DFT results

[r2SCAN] Ru substituting for Ni at the coincidence interface of NiAl(110) with bcc Ta(110), substituting on the most open Ni site, one solute atom per 0.70 nm², matched at 2:3 surface cells, rotated by 0°, Ta strained by 0.1% and 0.1% (remark: not checked against measurements; an idealized interface, with no sites tried inside the Ta): energy change on moving the solute from a substitutional site in bulk NiAl to the segregation site = -0.17 eV
[r2SCAN] Ti in place of Ni at the NiAl(110)/AlN(000-1) (wurtzite, N-terminated) coincidence interface, substituting on the most compressed Ni site, one solute atom per 0.93 nm², matched at 8:11 surface cells, rotated by 12.4°, AlN strained by 3.7% and -2.7% (remark: not checked against measurements; an idealized interface, with no sites tried inside the AlN): energy change on moving the solute from a substitutional site in bulk NiAl to the segregation site = -1.23 eV